Simulation summary

We ran r²SCAN+U on Ir3NiO6 in P2/m, No. 10 and found that its shear modulus is 87.3 GPa, its modulus of elasticity is 233 GPa, its Poisson's ratio is 0.33, its density ρ is 11 g/cm3, its bulk modulus is 230 GPa and its universal anisotropy factor AU is 1.0. When GaCuTi in P6_3/mmc, No. 194 is calculated with DFT-r2SCAN, the average atomic basin volume of titanium from Bader analysis is 11.0 Å3, the average atomic basin volume of copper from Bader analysis is 15.3 Å3 and the average atomic basin volume of gallium from Bader analysis is 16.8 Å3. When K2ReF6 (potassium hexafluororhenate(IV)) in P-3m1, No. 164 is calculated with r²SCAN shifted to the HSE06 gap, the n(0) is 1.52, the high-frequency dielectric constant is 2.33, the refractive index at 589 nm is 1.54, the long-wavelength birefringence is 0.026, the optical anisotropy Δn (589 nm) is 0.028 and the Abbe no. is 70. We ran r²SCAN+rVV10 on ScCuSrTe3 in Cmcm, No. 63 and found that its shear modulus is 22.2 GPa, its modulus of elasticity is 57.6 GPa, its Poisson's ratio is 0.29, its density ρ is 5.83 g/cm3, its bulk modulus is 46.4 GPa and its universal anisotropy factor AU is 2.2.